First-principles data

| Compound | System | Functional | Remark | Transition level above valence band of monoclinic ZrO2 (+2/+1) [eV] | Transition level below conduction band of monoclinic ZrO2 (+2/+1) [eV] | Transition level above valence band of amorphous SiO2 (+2/+1) [eV] | Transition level below conduction band of amorphous SiO2 (+2/+1) [eV] | Transition level above valence band of monoclinic ZrO2 (+1/0) [eV] | Transition level below conduction band of monoclinic ZrO2 (+1/0) [eV] |
|---|---|---|---|---|---|---|---|---|---|
| an O vacancy near the interface of monoclinic ZrO2(001) on amorphous SiO2 | 5.9 Å into the monoclinic ZrO2 from interface 2, at a site bonded to 3 Zr | HSE06 | one site in one model; this method missed its lab check | 3.78 | 1.43 | 4.38 | 3.09 | 4.17 | 1.04 |